| Formula | Symmetry | Method | ΔE$_{f}$ [eV atom⁻¹] |
|---|---|---|---|
| KCo$_{4}$O$_{8}$ | P6$_{3}$/mmc, no. 194 | r2SCAN | -1.30 |